crystal & symmetry & system & functional & remark & result \\
\hline
monoclinic Ni₃RuGe₂Si₂ & Pm, no. 6 & - & DFT-LDA & - & D(E) averaged from about 0.2 eV below to about 0.2 eV above EF 0.246 states/eV per atom \\
TiTa2W3 & P2/m & - & DFT-LDA & - & D(E) averaged from about 0.2 eV below to about 0.2 eV above EF 1.004 states/eV per atom \\
orthorhombic AlAg₃ & Pmmn, no. 59 & - & DFT-LDA & - & D(E) averaged from about 0.2 eV below to about 0.2 eV above EF 0.305 states/eV per atom \\
VW2CN2 & Cm & +3% biaxial strain in the (010) plane, other dimensions held & GGA-PBEsol & - & D(E) averaged from about 0.2 eV below to about 0.2 eV above EF 0.376 states/eV per atom; ΔE vs. the undeformed cell 49.27 meV atom⁻¹; mean in-plane normal stress in the tension-positive convention 26.33 GPa \\
trigonal SnCdCu₂O₄ & P3̄m1, no. 164 & +0.75% biaxial strain in the (0001) plane & DFT-LDA & doubtful: the average over energy may be far from the value at the Fermi level itself, and can even change the other way & D(E) averaged from about 0.2 eV below to about 0.2 eV above EF 0.482 states/eV per atom \\
cubic CoSi & Fm3̄m, no. 225 & - & revPBE & - & D(E) averaged from about 0.2 eV below to about 0.2 eV above EF 0.785 states/eV per atom; average vF 4.208 10⁵ m/s; energy difference ΔE with respect to the P213 phase 693.1 meV atom⁻¹ \\
rhombohedral WVN₂ & R3̄m, no. 166 & - & DFT-LDA & doubtful & D(E) averaged from about 0.2 eV below to about 0.2 eV above EF 0.794 states/eV per atom; average vF 3.622 10⁵ m/s \\
cubic TiSi & Fm3̄m, no. 225 & - & TPSS & - & D(E) averaged from about 0.2 eV below to about 0.2 eV above EF 0.282 states/eV per atom; average vF 3.525 10⁵ m/s \\
B2 NiMn & Pm-3m & at 10 GPa & GGA-PBE & - & D(E) averaged from about 0.2 eV below to about 0.2 eV above EF 0.760 states/eV per atom; average vF 3.535 10⁵ m/s; spin polarization near EF -65.44 %; highest spin moment of any atom 3.431 μ_B \\
cubic Rh₂Sb & Fm3̄m, no. 225 & - & vdW-DF-cx & - & D(E) averaged from about 0.2 eV below to about 0.2 eV above EF 0.445 states/eV per atom; average vF 6.680 10⁵ m/s; VRH shear modulus G 45.60 GPa; VRH-averaged elastic modulus E 125.1 GPa; C11 232.3 GPa; C12 128.6 GPa \\
tetragonal Cu₂YBaO₅ & P4/mmm, no. 123 & -2.25% biaxial strain in the (001) plane & GGA-PBE & - & D(E) averaged from about 0.2 eV below to about 0.2 eV above EF 0.512 states/eV per atom; mean in-plane normal stress in the tension-positive convention -7.415 GPa \\
trigonal Si₃CGe₂ & P3m1, no. 156 & -3% biaxial strain in the (0001) plane & GFN1-xTB (tight binding) & - & D(E) averaged from about 0.2 eV below to about 0.2 eV above EF 0.142 states/eV per atom; ΔE vs. the undeformed cell 18.57 meV atom⁻¹; mean in-plane normal stress in the tension-positive convention -5.327 GPa \\
tetragonal CdMg₂Cu₃As₄ & P4̄2m, no. 111 & - & RPBE & - & D(E) averaged from about 0.2 eV below to about 0.2 eV above EF 0.520 states/eV per atom \\
MnCoSe & F-43m & on the lattice of MnCoTe & GGA-PBE & - & D(E) averaged from about 0.2 eV below to about 0.2 eV above EF 0.797 states/eV per atom; average vF 2.201 10⁵ m/s; spin polarization near EF 94.40 %; highest spin moment of any atom 3.595 μ_B \\
LaNi2P2 & I4/mmm & on the lattice of LaNi2Ge2 & GGA-PBEsol & - & D(E) averaged from about 0.2 eV below to about 0.2 eV above EF 0.558 states/eV per atom \\
Cd6Sb3As & R-3m & - & r²SCAN & - & D(E) averaged from about 0.2 eV below to about 0.2 eV above EF 0.278 states/eV per atom \\